Relaxed structures from a DFT study of interstitial O in amorphous InGaZnO4 (cooled at 3 K/ps)

They can include metastable forms and reference structures, such as a clean host or a free molecule. Learned potentials proposed many of the starting structures, and made any amorphous part.

A periodic cell (Ga24In24O97Zn24, charge -1, net moment 1 μB), relaxed in HSE06:
169
Lattice="12.8569 0 0 0 12.8569 0 0 0 12.8569" pbc="T T T"
Ga 2.459 1.228 0.183
In 7.983 2.847 0.247
Ga 9.656 7.37 0.249
O 9.901 9.143 0.292
Zn 2.386 11.121 0.334
O 1.159 12.694 0.427
Zn 10.213 0.005 0.729
O 6.45 4.425 0.679
O 6.673 9.229 0.722
Zn 0.031 7.015 0.775
Ga 4.677 4.016 0.901
O 3.848 7.066 0.867
In 5.429 0.522 0.957
O 4.08 2.191 1.025
O 11.018 6.402 1.041
Zn 4.303 8.94 0.969
Zn 0.27 3.757 1.112
O 8.048 6.797 1.051
O 0.16 8.836 1.238
Zn 7.388 11.012 1.327
O 1.401 2.245 1.511
O 1.011 5.507 1.474
In 11.268 10.105 1.536
O 7.01 1.627 1.696
O 9.207 3.774 1.662
O 9.119 11.672 1.837
O 11.383 0.869 2.047
O 2.828 10.169 2.038
Ga 6.824 8.027 2.197
O 5.78 11.767 2.214
In 0.524 0.345 2.439
Zn 10.488 2.516 2.415
In 7.841 5.121 2.423
O 3.994 4.493 2.526
Ga 11.109 5.57 2.72
O 5.059 8.67 2.785
O 12.838 11.118 2.794
In 2.928 2.627 2.92
O 11.846 3.886 2.882
O 2.753 0.393 3.018
In 4.194 6.618 2.992
In 1.25 9.183 2.965
O 6.324 6.416 3.104
Ga 1.25 5.792 3.242
O 8.056 8.823 3.299
In 4.42 10.717 3.285
Ga 7.38 2.065 3.4
O 2.265 7.311 3.482
O 10.814 9.438 3.472
Zn 9.469 12.592 3.481
O 9.533 6.004 3.604
O 9.15 1.699 3.788
O 12.436 6.464 3.769
O 7.072 3.804 3.881
Zn 9.746 7.968 3.937
O 1.726 4.186 4.064
O 0.712 1.433 4.444
O 6.403 1.044 4.58
Ga 7.634 9.887 4.68
In 11.892 10.662 4.704
Zn 12.823 3.58 4.793
O 8.347 11.587 4.848
O 3.777 2.295 4.887
Zn 6.184 5.201 4.93
O 5.858 10.477 4.914
O 10.914 12.528 4.867
In 2.521 0.314 5.065
O 0.587 9.158 5.094
O 3.296 10.964 5.122
O 4.296 5.8 5.162
Zn 3.154 4.18 5.424
Zn 9.574 2.469 5.478
O 0.699 11.882 5.493
Ga 12.312 0.658 5.57
Zn 9.465 5.808 5.636
Ga 5.447 2.159 5.673
O 11.587 2.437 5.814
In 12.574 7.131 5.821
O 10.508 7.468 5.801
In 6.58 12.199 5.935
O 7.501 6.179 6.141
O 8.095 8.987 6.199
Ga 1.621 10.437 6.198
O 0.169 5.124 6.286
Ga 4.498 9.926 6.32
O 5.2 8.195 6.394
Zn 9.616 12.102 6.425
O 5.879 3.745 6.475
O 9.381 4.092 6.463
Ga 4.243 6.622 6.831
O 10.975 10.612 6.81
Ga 6.909 7.741 6.997
Zn 9.898 8.938 7.016
O 2.828 9.283 6.977
O 2.759 0.33 7.115
O 5.799 0.951 7.076
O 9.439 1.212 7.07
O 3.06 3.91 7.285
O 12.232 0.353 7.5
O 5.317 11.079 7.495
In 7.646 4.545 7.554
O 7.983 11.817 7.552
O 2.644 6.584 7.701
O 0.139 7.764 7.804
In 11.15 2.288 7.857
In 1.328 4.737 7.94
O 0.934 10.755 8.047
Zn 1.298 1.064 8.058
Zn 4.767 3.447 8.129
O 5.582 6.219 8.083
Ga 1.888 8.185 8.141
Ga 12.046 11.4 8.14
In 7.754 0.955 8.33
In 4.403 0.107 8.495
O 0.326 2.718 8.508
O 7.292 2.907 8.737
O 7.281 8.391 8.697
O 10.082 8.412 8.836
O 8.684 5.696 8.957
In 6.978 10.575 8.962
O 4.038 2.023 9.245
Zn 11.733 7.543 9.307
Ga 8.688 7.431 9.491
O 6.277 12.621 9.613
O 10.498 2.904 9.72
Ga 1.926 10.919 9.689
O 2.199 9.004 9.752
O 1.174 12.821 9.767
Ga 5.234 6.202 9.9
O 11.543 11.322 9.875
O 3.601 11.659 9.937
O 5.149 4.358 10.006
O 1.57 4.576 10.041
O 11.666 5.698 9.981
O 8.756 0.512 10.156
Zn 9.882 4.737 10.196
Zn 6.805 3.384 10.509
O 5.626 9.878 10.495
In 0.208 2.665 10.629
In 3.355 3.377 10.641
Zn 3.963 8.827 10.65
O 8.38 10.222 10.623
O 3.715 6.92 10.66
Ga 10.087 1.523 10.905
O 11.866 8.477 11.017
Ga 7.194 0.299 11.146
Ga 0.236 5.473 11.084
O 6.377 6.938 11.115
In 10.39 9.938 11.093
O 11.848 1.131 11.192
O 2.023 2.023 11.449
O 8.921 7.389 11.36
Zn 0.815 8.782 11.385
O 8.358 4.242 11.462
O 1.257 10.663 11.462
Ga 4.74 11.379 11.467
In 7.162 8.85 11.621
In 12.716 12.191 11.585
O 6.547 1.903 11.775
O 1.217 6.831 11.924
O 12.588 4.038 12.118
Zn 7.357 5.753 12.242
Ga 3.039 6.317 12.295
O 3.806 9.945 12.295
O 3.538 4.541 12.384
O 6.408 11.997 12.353
O 9.404 1.425 12.585
O 11.169 11.378 12.672
O 3.785 12.674 12.669
